compound; case; method; remark; d_min(C_ads-Ti_surf) [Å]; d_min(Ni_ads-Ti_surf) [Å]; d_min(Ni_ads-N_surf) [Å]; maximum change in Ni–C bond length upon adsorption [Å]; largest change in d(C–C) from the free to the adsorbed molecule [Å]; maximum change in C–H bond length upon adsorption [Å]
NiCp2 adsorbed on bare TiN(100); not dissociated, surface concentration 0.86E14 cm-2; r2SCAN+rVV10; "partly dissociated, with a bond stretched by over 18%; at best metastable, as a reacted form is lower in r2SCAN+rVV10"; 2.52; 2.48; 1.84; 2.020; -0.030; 0.021